the 180° DW on (100) in o-HfO2 (Pca21) (with the tetragonal pattern reversed and the polar layers in register, at +1% biaxial strain across the polar axis) was studied in r2SCAN+rVV10, where its average length of the bonds formed by Hf within a ferroelectric domain equals 2.153 angstrom, its avg. Hf bond length, DW region equals 2.163 angstrom and its average bond distance around Hf in the transition state of domain-wall migration equals 2.153 angstrom.